GGA-PBE run on Mg2In2O5 (magnesium indium oxide) in C2/m, monoclinic finished: average In-site bond length (3 nearest neighbors) = 2.177 Å